Simulation summary

Crystal	Space group	Case	Theory	Remark	Result	experimental value
wurtzite magnesium telluride	P6₃mc, #186	-	mBJ	-	calculated largest gap near EF 3.427 eV; calculated HOMO-LUMO gap 3.427 eV	band gap = 3.49 eV (β, wurtzite, direct)
CaGa2	P63/mmc	(10-10) surface, 3.8 Å film	DFT (LDA)	doubtful: it includes the strain energy of another functional's geometry	surface energy σ 1.22 J/m^2	-
orthorhombic ZrSnHf₂Si₄O₁₆	Immm, #71	neutral missing O atom (VO) (site 2 of 5), relative to the pure elements, supercell of 24 atoms	DFT (PBE)	-	E_f 5.70 eV	-
orthorhombic CoNi₂Si₆(100) slab	Immm, #71	film 7.6 angstroms in thickness	DFT (PBEsol)	-	electronic density of states near the Fermi level (within about 0.2 eV) 0.260 states/eV per atom	-
orthorhombic Sb₂SeSI₂	Pmc2₁, #26	-	PBE+D3(BJ)	-	D_calc 5.647 g cm⁻³; average nearest-neighbor distance ⟨dNN⟩ 2.765 Å; length of lattice vector a 4.082 Å; unit cell dimension b 10.25 Å; c-axis length 8.549 Å; average nearest-neighbor distance around Se (CN = 3) 2.738 Å	-
rhombohedral GeSiCSn(11-20) slab	R3m, #160	film 5.6 angstroms in thickness	DFT (PBEsol)	-	electronic density of states near the Fermi level (within about 0.2 eV) 0.439 states/eV per atom	-
rhombohedral In₂TeSe	R3m, #160	nanosheet, 3-layer slab	PBE+D3(BJ)	doubtful	E_vac − E_VBM 5.34 eV	-
monoclinic Pb₂Cd₃HgSe₂Te₄	Cm, #8	-	PBE0	-	calculated band gap 2.15 eV	-
orthorhombic TiTaAl₆	Cmmm, #65	neutral missing Ti atom (VTi), 32-site supercell	DFT (r2SCAN)	-	average outward relaxation of the first-neighbor shell around the defect -0.002 Å; largest displacement magnitude among host-lattice atoms 0.114 Å	-
triclinic Zn₄SnGeSi₂N₈	P1, #1	-	HSE06@PBE	-	calculated band gap 3.30 eV	-
orthorhombic nickel germanide(100) slab	Pnma, #62	film 7.9 angstroms in thickness	DFT (PBEsol)	-	surface energy σ 2.01 J/m^2	-
hexagonal NiPdGe	P-62m, #189	-	WC	doubtful	electronic density of states near the Fermi level (within about 0.4 eV) 0.417 states/eV per atom	-
hexagonal TaNb₃N₄(11-20) slab	P-6m2, #187	film 7.4 angstroms in thickness	DFT (PBE)	-	electronic density of states near the Fermi level (within about 0.2 eV) 0.497 states/eV per atom	-
Ti3Sn	Cmcm	(001) surface, 9.5 Å film	PW91	doubtful: it includes the strain energy of another functional's geometry	surface energy σ 1.60 J/m^2	-
tetragonal TiCd(100) slab	P4/nmm, #129	film 7.2 angstroms in thickness	DFT (PBEsol)	-	average nearest-neighbor distance ⟨dNN⟩ 2.748 Å; slab thickness between the outermost nuclei 5.884 Å; minimum atomic pair distance r_min 2.601 Å	-
rhombohedral FePdSi₄	R-3m, #166	-	DFT (LDA)	-	electronic density of states near the Fermi level (within about 0.4 eV) 0.368 states/eV per atom	-
monoclinic arsenic(III) selenide	C2/m, #12	nanosheet, 4-layer slab	r²SCAN+D4	-	E_vac − E_VBM 5.25 eV	-
cubic Li₂PdAl	F-43m, #216	substitutional Ge impurity at the Al site (GeAl), 1/8 substitution	BLYP	doubtful	electronic density of states near the Fermi level (within about 0.4 eV) 0.363 states/eV per atom	-
Ca2N	R-3m	(11-20) surface, 8.9 Å film	r²SCAN+rVV10	doubtful: it includes the strain energy of another functional's geometry	surface energy σ 1.05 J/m^2	-
rhombohedral MgAl(10-10) slab	R-3m, #166	film 8.8 angstroms in thickness	DFT (r2SCAN)	-	surface energy σ 0.77 J/m^2	-
3R-NbS2	R3m	-	DFT (PBEsol)	-	electronic density of states near the Fermi level (within about 0.2 eV) 0.851 states/eV per atom; mean magnitude of the group velocity on the Fermi surface 2.561 10⁵ m/s	-
2H-aluminum nitride	-	neutral H at an interstitial site (Hᵢ), 36-atom simulation cell, Al-rich chemical potentials	revPBE	doubtful: it includes the strain energy of another functional's geometry	E_f 3.01 eV	-
Sc2Ge2S5	P-3m1	sheet, 2 layers	DFT (r2SCAN)	-	electron affinity 4.97 eV	-
rhombohedral Mg₂AsBr	R3m, #160	substitutional S impurity at the As site (SAs), with 14.3% sulfur	DFT (PBEsol)	-	length of lattice vector a 4.354 Å; c-axis length 20.62 Å; mean distance between the dopant and its 4 nearest neighbours 2.473 Å; ΔV/V (per-atom volumes) -0.512 %	-